Simulation summary

r²SCAN run on non-crystalline In–Ga–Zn oxide with [In]:[Ga]:[Zn] = 1:3:6, Zn atom (bonded to 4 O; 3.96 Å from the defect) at an O vacancy holding two H (charge 0; as two H on metals; the missing O was bonded to 2 Ga and 1 Zn; nearest metals Ga at 1.8 Å, Ga at 1.9 Å, Zn at 2.5 Å, Ga at 2.6 Å and Zn at 3.2 Å) (remark: such values missed their lab check; a learned potential made the glass) finished: C_Q (e²qQ/h) of ⁶⁷Zn = -35.4 MHz, η (EFG) = 0.59